First-principles data

Crystal; Symmetry; Theory; Result
RhPt3B2; C2/m; r²SCAN; maximum ρλ over the transport axes 13.6 ×10⁻¹⁶ Ω m²
La₂ZnAs₄; I4̄m2, #119; r²SCAN; "intensity reflection coefficient at 450 nm 38 %; intensity reflection coefficient at 550 nm 35 %; intensity reflection coefficient at 633 nm 35 %; intensity reflection coefficient at 650 nm 35 %"
NaTl₂IrCl₆; Fm3̄m, #225; r²SCAN+rVV10; "per-atom electron population of the occupied Tl(6s) states 2.0; centre of gravity of the occupied Tl 6s states with respect to the top of the valence band -3.89 eV; per-atom electron population of the occupied Tl(6p) states 0.7; per-atom electron population of the occupied Ir(5d) states 7.4; centre of gravity of the occupied Ir 5d states with respect to the top of the valence band -2.27 eV; per-atom electron population of the occupied Cl(3p) states 5.4"
C32H16CuF12N8Sb2; P-1; r²SCAN+rVV10; "saturation magnetization 0.013 T; spin polarization ratio at the Fermi level 34 %"
Fr₂NaAs; P6₃/mmc, #194; r²SCAN+rVV10; "hole effective mass m_h* in the (001) plane 1.9 m_0; hole effective mass along c 38 m_0"
Fe2PdPt3; Fddd; r²SCAN; "G-modulus 76.0 GPa; E-modulus 204 GPa; Poisson's ratio 0.34; mass density 15.4 g/cm^3; K 219 GPa; universal anisotropic index 0.63"
HfNiPdSn; F-43m; r²SCAN; N(E_F) with SOC 0.43 per eV per atom
Sc₃HfSi₈; Pmm2, #25; r²SCAN; "C44 91.7 GPa; C55 102 GPa; C66 118 GPa"
Sc₄Pd₃Zn₂; C2/m, #12; r²SCAN; "Re(ε) at 633 nm -0.75; imaginary part of the dielectric function at 633 nm 13"
Hg₃BrF; Imm2, #44; r²SCAN+rVV10; "electron DOS effective mass 0.39 m_0; conduction-band effective DOS at 300 K 6.2e+18 cm⁻³; gap to the next-higher conduction band 1.94 eV; effective mass of holes 0.36 m_0; hole DOS effective mass 1.6 m_0; valence band effective density of states N_v at 300 K 5e+19 cm⁻³"
Ti₂AuB₂; Cmmm, #65; r²SCAN; "per-atom electron population of the occupied Ti(3d) states 2.9; centre of gravity of the occupied Ti 3d states with respect to the Fermi energy -2.37 eV; per-atom electron population of the occupied Au(5d) states 9.5; centre of gravity of the occupied Au 5d states with respect to the Fermi energy -5.50 eV; per-atom electron population of the occupied B(2p) states 2.7; centre of gravity of the occupied B 2p states with respect to the Fermi energy -4.44 eV"
Sc2Rh3Sn; P-3m1; r²SCAN; "Sc 3d partial density of states at the Fermi level per eV per Sc atom 0.32; Rh 4d partial density of states at the Fermi level per eV per Rh atom 0.66; Sn 5s partial density of states at the Fermi level per eV per Sn atom 0.021; Sn 5p partial density of states at the Fermi level per eV per Sn atom 0.46"